formula  space group  functional  result
Nb₂SiTe₄  No. 14  r²SCAN+rVV10  area-normalized exfoliation energy 20.7 meV/Å²; E_exf 74 meV/atom; monolayer E_vac − E_VBM 4.83 eV
Ba₃Pt intermetallic  No. 63  r²SCAN+rVV10  area-normalized exfoliation energy 44.0 meV/Å²; E_exf 259 meV/atom; monolayer density of states at the Fermi level 0.67 per eV per atom; monolayer work function 2.63 eV; layer thickness z_max − z_min from atomic coordinates 4.58 Å
ZrSiTe₄  No. 36  r²SCAN+rVV10  area-normalized exfoliation energy 23.0 meV/Å²; E_exf 84 meV/atom; monolayer E_vac − E_VBM 4.95 eV; χ (monolayer) 3.98 eV
ScInS3  P21/m  r²SCAN+rVV10  area-normalized exfoliation energy 17.0 meV/Å²; E_exf 43 meV/atom; E_exf (unrelaxed layer) 21.5 meV/Å²; monolayer E_vac − E_VBM 6.80 eV
Ba₆Au₂Ga intermetallic  No. 69  r²SCAN+rVV10  area-normalized exfoliation energy 43.5 meV/Å²; E_exf 238 meV/atom; monolayer density of states at the Fermi level 0.94 per eV per atom; monolayer work function 2.88 eV; net magnetic moment of the monolayer 0.99 μB per formula unit
lead oxide PbO  No. 57  r²SCAN+rVV10  area-normalized exfoliation energy 22.4 meV/Å²; E_exf 73 meV/atom; monolayer E_vac − E_VBM 5.07 eV
Ba₃CuAu intermetallic  No. 12  r²SCAN+rVV10  area-normalized exfoliation energy 39.0 meV/Å²; E_exf 207 meV/atom; monolayer density of states at the Fermi level 0.83 per eV per atom; monolayer work function 2.64 eV; layer thickness z_max − z_min from atomic coordinates 4.17 Å
VPS₄  No. 12  r²SCAN+rVV10  area-normalized exfoliation energy 16.7 meV/Å²; E_exf 55 meV/atom; monolayer E_vac − E_VBM 5.88 eV; χ (monolayer) 5.24 eV